Calculated properties

DFT-r2SCAN gives FeRu2Ir3 (space group P21/m) a Fe 3d partial density of states at the Fermi level per eV per Fe atom of 0.74, a Ru 4d partial density of states at the Fermi level per eV per Ru atom of 1.11 and an Ir 5d partial density of states at the Fermi level per eV per Ir atom of 0.77.